{"formula": "bare W(110)", "case": "surface W atom (bonded to H and 10 W; level with the adsorbate-free surface's top heavy atom; one of 2 alike) beside the adsorbed product of the step C5H5* → C5H4* + H* (earlier: Cp is adsorbed alone), coverage 0.88 per nm²", "xc": "PBEsol ΔSCF on r²SCAN+rVV10 geometries", "remark": "its lab check passed, but had no case like this; the product may have lower forms", "core-level W 4f7/2 binding energy (from the Fermi level, calibrated to one measured line) [eV]": 31.20, "core-level W 4f7/2 binding-energy shift (relative to the substrate's own line) [eV]": -0.19}